We ran revTPSS on a (010) slab of ordered GeS0.2Se0.4Te0.4 (space group Cm) (6.0 Å thick) (remark: doubtful: it includes the strain energy of another functional's geometry) and found that its specific surface energy is 0.33 J/m^2.
When a (10-10) slab of TaMoN2 (space group P-3m1) (5.0 Å thick) is calculated with WC, the theoretical band gap is 0.00 eV.
When a two-dimensional structure of ordered Hf0.5Zr0.5Se2 (space group C2/m) (2 monolayers) is calculated with rev-vdW-DF2, the E_vac − E_CBM is 5.36 eV.
We ran TPSS on a sheet of WMoS2Se2 (space group Cm) (2 layers) (remark: doubtful) and found that its VBM depth below vacuum is 5.17 eV.
We ran PBEsol on a (11-20) slab of RuIr (space group P-6m2) (9.5 Å thick) and found that its mean density of states in a window of roughly ±0.2 eV centred on EF is 1.372 states/eV per atom.
When Ge substituting for As in GaAs (space group I-4m2) (under +1% of biaxial strain in the (001) plane, 12.5% Ge) is calculated with PBE, the length of lattice vector a is 4.119 Å, the lattice parameter c is 5.724 Å, the average distance from the dopant site to its 4 nearest neighbors is 2.472 Å and the change in cell volume per atom is 0.091 %.
We ran PBEsol on S substituting for Br in NaTiNBr (space group R3m) (25% S) and found that its length of lattice vector a is 3.274 Å, its lattice parameter c is 19.73 Å, its average distance from the dopant site to its 15 nearest neighbors is 3.036 Å and its change in cell volume per atom is -3.458 %.
When WSSe (space group P-3m1) is calculated with PBE+D3(BJ), the harmonic mean of the directional hole effective masses is 0.748 m_0.
We ran HSE03 on a (001)-oriented film of SrO (about 13 Å thick, with cadmium in place of the outermost strontium) and found that its E_vac − E_CBM is 4.84 eV.
When Pt3SiGe (space group Cmcm) is calculated with WC, the mean density of states in a window of roughly ±0.4 eV centred on EF is 0.370 states/eV per atom.
When a (001) slab of PdNiSi2 (space group P21/m) (5.8 Å thick) is calculated with r2SCAN, the workfunction is 4.64 eV.
We ran PBEsol on HfSiC2 (space group P3m1) and found that its formation energy per atom is -0.09 eV per atom.